DFT results

With r2SCAN meta-GGA, we obtain for hexagonal ZnCu7Ni4 (space group P63) a G of 67 GPa and a Young's modulus of 178 GPa.
With r2SCAN meta-GGA, we obtain for tetragonal Pd2HfLi (space group I4/mmm) a volume per atom of 16 Å3/atom.